Simulation summary

Compound, Symmetry, Theory, Density of states within about 0.2 eV of the Fermi level [states/eV per atom], Mean Fermi velocity [10⁵ m/s], Energy relative to the Amm2 structure [meV/atom]
Hg2SSe, R-3m, rVV10, 0.540, 4.852, -86.88